Simulation summary

formula & system & theory & remark & result \\
\hline
amorphous Si3N4 surface with 4.3 NH2 nm⁻² and 4.3 NH nm⁻² & ethanethiol adsorbed, 1.16 nm² cell & transition-state theory on r2SCAN+rVV10 & not checked against measurements; one patch of a glass that a learned potential made; the slab has a lower form & Arrhenius parameter E_a of molecular desorption at 250 °C 0.57 eV; log10 of the desorption prefactor of the molecularly adsorbed species in s⁻¹ at 250 °C 16.5; base-10 logarithm of the rate constant for desorption of the intact molecule in s⁻¹ at 150 °C 9.7; base-10 logarithm of the rate constant for desorption of the intact molecule in s⁻¹ at 250 °C 11.1; base-10 logarithm of the rate constant for desorption of the intact molecule in s⁻¹ at 350 °C 11.9; base-10 logarithm of the rate constant for desorption of the intact molecule in s⁻¹ at 450 °C 12.5 \\
TiN (100), bare & bis(ethylbenzene)molybdenum adsorbed on a full inhibitor layer of acetic acid (bound by AcOH → C2H3O2* + ½ H2; 5.6 per nm²), less one molecule per cell,, 1.78 nm² cell & transition-state theory on rev-vdW-DF2//r2SCAN+rVV10 & not checked against measurements; with estimated vibrations & Arrhenius parameter E_a of molecular desorption at 250 °C 0.73 eV; base-10 logarithm of the rate constant for desorption of the intact molecule in s⁻¹ at 150 °C 9.7; base-10 logarithm of the rate constant for desorption of the intact molecule in s⁻¹ at 250 °C 11.4; base-10 logarithm of the rate constant for desorption of the intact molecule in s⁻¹ at 350 °C 12.5 \\
bare Ru(0001) surface & trichloro(cyclopentadienyl)hafnium adsorbed on a full inhibitor layer of acetylacetone (enol) (bound by Hacac → C5H7O2* + ½ H2; 2.5 per nm²), 1.57 nm² cell & transition-state theory on r2SCAN+rVV10 & not checked against measurements; with estimated vibrations & Arrhenius parameter E_a of molecular desorption at 250 °C 0.65 eV; log10 of the desorption prefactor of the molecularly adsorbed species in s⁻¹ at 250 °C 17.8; base-10 logarithm of the rate constant for desorption of the intact molecule in s⁻¹ at 150 °C 10.0; base-10 logarithm of the rate constant for desorption of the intact molecule in s⁻¹ at 250 °C 11.5; base-10 logarithm of the rate constant for desorption of the intact molecule in s⁻¹ at 350 °C 12.5 \\
amorphous Al2O3 film surface with an areal OH density of 7.2/nm² & HfCl4 adsorbed on a full inhibitor layer of acetic acid (bound by AcOH + OH* → C2H3O2* + H2O; 5.4 per nm²), less one molecule per cell,, 1.11 nm² cell & transition-state theory on optB88-vdW//r2SCAN+rVV10 & not checked against measurements; one patch of a glass that a learned potential made; the reference layer relaxed to a lower form; the slab has a lower form; with estimated vibrations & Arrhenius parameter E_a of molecular desorption at 250 °C 1.70 eV; base-10 logarithm of the rate constant for desorption of the intact molecule in s⁻¹ at 150 °C -2.1; base-10 logarithm of the rate constant for desorption of the intact molecule in s⁻¹ at 250 °C 1.8; base-10 logarithm of the rate constant for desorption of the intact molecule in s⁻¹ at 350 °C 4.4 \\
amorphous SiO2 film surface with an areal OH density of 4.1/nm² & MoCl5 adsorbed on a full inhibitor layer of butanoic acid (bound by nPrCOOH + OH* → C4H7O2* + H2O; 3.4 per nm²), less one molecule per cell,, 1.45 nm² cell & transition-state theory on r2SCAN+rVV10 & not checked against measurements; one patch of a glass that a learned potential made; the slab has a lower form; with estimated vibrations & Arrhenius parameter E_a of molecular desorption at 400 °C 1.13 eV; log10 of the desorption prefactor of the molecularly adsorbed species in s⁻¹ at 400 °C 17.8; base-10 logarithm of the rate constant for desorption of the intact molecule in s⁻¹ at 250 °C 6.9; base-10 logarithm of the rate constant for desorption of the intact molecule in s⁻¹ at 400 °C 9.3; base-10 logarithm of the rate constant for desorption of the intact molecule in s⁻¹ at 550 °C 10.8 \\
bare W(110) surface & MoF6 adsorbed, 1.13 nm² cell & transition-state theory on r2SCAN+rVV10 & - & Arrhenius parameter E_a of molecular desorption at 250 °C 3.40 eV; log10 of the desorption prefactor of the molecularly adsorbed species in s⁻¹ at 250 °C 16.4; base-10 logarithm of the rate constant for desorption of the intact molecule in s⁻¹ at 150 °C -24.1; base-10 logarithm of the rate constant for desorption of the intact molecule in s⁻¹ at 250 °C -16.4; base-10 logarithm of the rate constant for desorption of the intact molecule in s⁻¹ at 350 °C -11.1; base-10 logarithm of the rate constant for desorption of the intact molecule in s⁻¹ at 450 °C -7.4 \\
amorphous HfO2 film surface with an areal OH density of 6.7/nm² & H2 adsorbed on a full inhibitor layer of (dimethylamino)trimethylsilane (bound by SiMe3(NMe2) + H* → SiC3H9* + C2H7N; 2.5 per nm²), 1.19 nm² cell & transition-state theory on ωB97M-V//r2SCAN+rVV10 & r2SCAN+rVV10 missed its lab check on layers' densities and losses; one patch of a glass that a learned potential made & Arrhenius parameter E_a of molecular desorption at 250 °C 0.05 eV; base-10 logarithm of the rate constant for desorption of the intact molecule in s⁻¹ at 150 °C 12.7; base-10 logarithm of the rate constant for desorption of the intact molecule in s⁻¹ at 250 °C 12.8; base-10 logarithm of the rate constant for desorption of the intact molecule in s⁻¹ at 350 °C 12.9; base-10 logarithm of the rate constant for desorption of the intact molecule in s⁻¹ at 450 °C 12.9 \\
bare Co(0001) surface & bis(ethylcyclopentadienyl)ruthenium adsorbed on a full inhibitor layer of 3-hexyne (bound by hexyne → C6H9* + ½ H2; 3.4 per nm²), less one molecule per cell,, 1.47 nm² cell & transition-state theory on optB88-vdW//r2SCAN+rVV10 & not checked against measurements; with estimated vibrations & Arrhenius parameter E_a of molecular desorption at 250 °C 0.88 eV; base-10 logarithm of the rate constant for desorption of the intact molecule in s⁻¹ at 150 °C 7.7; base-10 logarithm of the rate constant for desorption of the intact molecule in s⁻¹ at 250 °C 9.7; base-10 logarithm of the rate constant for desorption of the intact molecule in s⁻¹ at 350 °C 11.1 \\
amorphous MoO3 with 4.1 OH per nm² (a model of molybdenum's native oxide) & ethanol adsorbed, 1.46 nm² cell & transition-state theory on rev-vdW-DF2//r2SCAN+rVV10 & not checked against measurements; one patch of a glass that a learned potential made & Arrhenius parameter E_a of molecular desorption at 250 °C 0.99 eV; base-10 logarithm of the rate constant for desorption of the intact molecule in s⁻¹ at 150 °C 5.3; base-10 logarithm of the rate constant for desorption of the intact molecule in s⁻¹ at 250 °C 7.5; base-10 logarithm of the rate constant for desorption of the intact molecule in s⁻¹ at 350 °C 9.1; base-10 logarithm of the rate constant for desorption of the intact molecule in s⁻¹ at 450 °C 10.1 \\
amorphous TiO2 with 4.1 OH per nm² & TiCl4 adsorbed on a full inhibitor layer of butanethiol (bound by BuSH + OH* → C4H9S* + H2O; 2.7 per nm²), 1.46 nm² cell & transition-state theory on ωB97M-V//r2SCAN+rVV10 & not checked against measurements; one patch of a glass that a learned potential made; with estimated vibrations & Arrhenius parameter E_a of molecular desorption at 250 °C 1.71 eV; base-10 logarithm of the rate constant for desorption of the intact molecule in s⁻¹ at 150 °C -3.3; base-10 logarithm of the rate constant for desorption of the intact molecule in s⁻¹ at 250 °C 0.6; base-10 logarithm of the rate constant for desorption of the intact molecule in s⁻¹ at 350 °C 3.3 \\
wurtzite CoO(0001) with 5.7 bridging OH per nm² (a model of native cobalt oxide) & HfCl4 adsorbed on a full inhibitor layer of aniline (bound by aniline + OH* → C6H6N* + H2O; 3.6 per nm²), 1.40 nm² cell & transition-state theory on r2SCAN+rVV10 & not checked against measurements; with estimated vibrations & Arrhenius parameter E_a of molecular desorption at 250 °C 2.42 eV; log10 of the desorption prefactor of the molecularly adsorbed species in s⁻¹ at 250 °C 17.9; base-10 logarithm of the rate constant for desorption of the intact molecule in s⁻¹ at 150 °C -10.9; base-10 logarithm of the rate constant for desorption of the intact molecule in s⁻¹ at 250 °C -5.4; base-10 logarithm of the rate constant for desorption of the intact molecule in s⁻¹ at 350 °C -1.7 \\
hydroxylated monoclinic ZrO2(-111) with 4.5 bridging OH nm⁻² & RuO4 adsorbed, 1.33 nm² cell & transition-state theory on r2SCAN+rVV10 & not checked against measurements; includes a rearrangement of the surface & Arrhenius parameter E_a of molecular desorption at 250 °C 1.35 eV; log10 of the desorption prefactor of the molecularly adsorbed species in s⁻¹ at 250 °C 17.4; base-10 logarithm of the rate constant for desorption of the intact molecule in s⁻¹ at 150 °C 1.2; base-10 logarithm of the rate constant for desorption of the intact molecule in s⁻¹ at 250 °C 4.3; base-10 logarithm of the rate constant for desorption of the intact molecule in s⁻¹ at 350 °C 6.4; base-10 logarithm of the rate constant for desorption of the intact molecule in s⁻¹ at 450 °C 7.9 \\
bare Mo(110) surface & isopropanol adsorbed, 1.12 nm² cell & transition-state theory on rev-vdW-DF2//r2SCAN+rVV10 & this method missed its lab check on desorption & Arrhenius parameter E_a of molecular desorption at 250 °C 0.94 eV; base-10 logarithm of the rate constant for desorption of the intact molecule in s⁻¹ at 150 °C 5.6; base-10 logarithm of the rate constant for desorption of the intact molecule in s⁻¹ at 250 °C 7.8; base-10 logarithm of the rate constant for desorption of the intact molecule in s⁻¹ at 350 °C 9.2; base-10 logarithm of the rate constant for desorption of the intact molecule in s⁻¹ at 450 °C 10.2 \\